DFT results

ScFeGa (Imma) was studied in r²SCAN, where its absorption of a small sphere in water (400 to 700 nm) equals 19 μm²/μm³ and its absorption of a small sphere in water (700 to 1350 nm) equals 5.9 μm²/μm³.
La4Rh2Zn5 (P2/m) was studied in r²SCAN, where its absorption of a small sphere in water (400 to 700 nm) equals 21 μm²/μm³ and its absorption of a small sphere in water (700 to 1350 nm) equals 5.3 μm²/μm³.
GdNi$_2$B$_2$C (I4/mmm, No. 139) was studied in r²SCAN, where its absorption of a small sphere in water (400 to 700 nm) equals 17 μm²/μm³ and its absorption of a small sphere in water (700 to 1350 nm) equals 7.3 μm²/μm³.
LaMgCu2Zn (I-4m2) was studied in r²SCAN, where its absorption of a small sphere in water (400 to 700 nm) equals 25 μm²/μm³ and its absorption of a small sphere in water (700 to 1350 nm) equals 4.3 μm²/μm³.
Within r²SCAN, YRhCu$_2$ (I4/mmm, No. 139) is found to have an absorption of a small sphere in water (400 to 700 nm) of 12 μm²/μm³ and an absorption of a small sphere in water (700 to 1350 nm) of 5.5 μm²/μm³.
Pd$_8$Bi$_4$Se (Pmm2, No. 25) was studied in r²SCAN, where its absorption of a small sphere in water (400 to 700 nm) equals 17 μm²/μm³ and its absorption of a small sphere in water (700 to 1350 nm) equals 4.3 μm²/μm³.
Within r²SCAN, TaPt$_2$Zn$_2$ (Cmmm, No. 65) is found to have an absorption of a small sphere in water (400 to 700 nm) of 17 μm²/μm³ and an absorption of a small sphere in water (700 to 1350 nm) of 4.8 μm²/μm³.
CoAl5 (I4/mcm) was studied in r²SCAN, where its absorption of a small sphere in water (400 to 700 nm) equals 7.0 μm²/μm³ and its absorption of a small sphere in water (700 to 1350 nm) equals 2.9 μm²/μm³.
Within r²SCAN, ScZr$_2$Ru$_4$Al (R$\bar{3}$m, No. 166) is found to have an absorption of a small sphere in water (400 to 700 nm) of 9.7 μm²/μm³ and an absorption of a small sphere in water (700 to 1350 nm) of 7.0 μm²/μm³.
Pu$_3$BiH$_3$ (Pm$\bar{3}$n, No. 223) was studied in r²SCAN, where its absorption of a small sphere in water (400 to 700 nm) equals 12 μm²/μm³ and its absorption of a small sphere in water (700 to 1350 nm) equals 8.4 μm²/μm³.
CuNi$_5$Te$_8$ (F$\bar{4}$3m, No. 216) was studied in r²SCAN, where its absorption of a small sphere in water (400 to 700 nm) equals 25 μm²/μm³ and its absorption of a small sphere in water (700 to 1350 nm) equals 6.2 μm²/μm³.
Within r²SCAN, SrCu$_4$Al$_2$ (I4/mcm, No. 140) is found to have an absorption of a small sphere in water (400 to 700 nm) of 23 μm²/μm³ and an absorption of a small sphere in water (700 to 1350 nm) of 5.2 μm²/μm³.